Simulation summary

Calculations on a surface Al atom (bonded to F and 4 O, and to P of the adsorbate; 1.8 Å below the adsorbate-free surface's top heavy atom) beside intact adsorbed PH3 on a-Al2O3 (7.2 F/nm²) (surface coverage 0.90 nm⁻²) with r2SCAN on r2SCAN+rVV10 geometries (remark: one small patch, and a learned potential made the glass; the surface is metastable, as it has a lower form) yield a Bader charge on Al in the ground state of 2.50 e and an Al Bader charge (core-hole state, incl. hole charge) of 2.83 e. Calculations on the gas-phase dissociative ionization e⁻ + RhCp(NH3) → Rh(NH3)⁺ + Cp + 2 e⁻ with r2SCAN-D4//ωB97X-D3(BJ) (remark: not checked against measurements) yield a 0 K thermochemical threshold energy of 9.58 eV. Calculations on La-doped antipolar orthorhombic Pbca ZrO2 with 12.5% La on the cation sites and 3.12% charge-compensating O vacancies on the O sites (unstressed, disorder represented by a single Zr28La4O62 quasirandom cell) with r2SCAN+rVV10 (remark: not checked against measurements; the polar phase is strongly distorted) yield an energy relative to the polar o-phase (Pca2_1) of 0.6 meV per formula unit. Calculations on the step with initial state cyclo[C(C(CH3)2)CHCHC(CH2)CHCH]* and final state cyclo[C(C(CH2)(CH3))CHCHC(CH2)CHCH]* + H* on Ru (0001) with harmonic transition-state theory on rev-vdW-DF2 (remark: this method missed its lab check on barriers) yield a log10 of the rate constant of the forward reaction in s⁻¹ at 200 °C of 9.0, a log10 of the rate constant of the forward reaction in s⁻¹ at 300 °C of 9.7, a log10 of the rate constant of the forward reaction in s⁻¹ at 400 °C of 10.3, a log10(k_rev/s⁻¹) at 300 °C, per site at unit coverages of 4.4 and a log₁₀ of the surface reaction probability per collision from the gas phase at 300 °C of 0.0. With ωB97M-V without VV10//ωB97X-D3(BJ), we obtain for gaseous GaMe3(NH3) (name: amminetrimethylgallium) (remark: not checked against measurements) an orientationally averaged static electronic polarizability of 12.3 Å³. Calculations on Os on Si's site in diamond cubic Si (Fd-3m) (in its lowest form at each charge) with DD-r2SCAN yield an isotropic elastic dipole in charge state 0 (positive for lattice expansion) of -1.1 eV. Calculations on gaseous SnH3(iPr) (name: trihydrido(isopropyl)tin) with B2GP-PLYP-D3(BJ)//ωB97X-D3(BJ) (remark: not checked against measurements) yield an IE_v of 9.50 eV and an adiabatic ionization energy (cation is a weakly bound complex of fragments) of 8.23 eV. With HSE06, we obtain for an interstitial O2 molecule in amorphous In-Zn oxide (In:Zn = 1:1) (at a site beside a void where it rests at charge 0 as a triplet O2 molecule, with O bonded to no metal, and O bonded to no metal) (remark: a learned potential made the glass; not checked against measurements, and a related check on crystals missed; one site in one model) an effective U parameter (correlation energy) of 2.12 eV. With r2SCAN ΔSCF, we obtain for the metal atom (of those within 4 Å) whose 1s level changes most at an O vacancy (charge +2) in amorphous indium gallium oxide with an atomic In:Ga ratio of 1:2 (remark: not checked against measurements; a learned potential made the glass; without the cell's charged background, about 0.2 eV higher per unit of positive charge; some sites include a lasting rearrangement of the glass) an average Ga 2p binding energy shift for 6 sites occupied by Ga, with respect to the Ga average in the defect-free film of 0.40 eV, a ΔEB(Ga 2p) relative to the Ga average in the defect-free film (minimum of 6 Ga sites) of -0.40 eV and a highest gallium 2p binding-energy shift among the 6 sites occupied by gallium, with that element's mean in the defect-free film taken as zero of 1.08 eV. With ωB97M-V/C-PCM//B3LYP-D4, we obtain for Si–Si bond breaking by HF attack on Si(SiH3)3-SiH3 in water (cluster model for Si) (3 extra explicit H2O, [etchant] = 1 M, direct, adduct-free alternative to the lowest pathway found) (remark: this method missed its lab check) an effective activation Gibbs energy at 25 °C (maximum rise above the lowest preceding minimum, reactants included) of 163.1 kJ mol⁻¹. Calculations on Ag diffusion by exchange with a vacancy in trigonal W2C (ditungsten carbide) (#162) (replacing tungsten, paired with a vacancy on the W sublattice, rich limits from elemental solids or vacancy formation energy falling to zero, secondary compounds ignored) with RPBE on r2SCAN geometries (remark: the same calculation in r2SCAN missed its lab check; diffusion in real samples may be far faster) yield an activation energy of diffusion with equilibrium vacancies, W-rich of 4.23 eV and an activation energy of diffusion with equilibrium vacancies, C-rich of 4.18 eV. With ωB97M-V//r2SCAN+rVV10, we obtain for the reaction N-H* + N-SiH2(NHtBu)* → (N)2SiH2* + tBuNH2 (later ligand exchange; following N-H* + SiH2(NHtBu)2 → N-SiH2(NHtBu)* + tBuNH2; the grafted Si is bonded to one NH of the surface) on β-Si3N4(0001) terminated with 6.0 NH2 and 6.0 NH groups per nm² (in-plane supercell area 1.50 nm²) (remark: r2SCAN+rVV10 missed its lab check on barriers) an energy barrier of 2.08 eV and a reverse activation barrier measured from the adsorbed final state of 1.78 eV.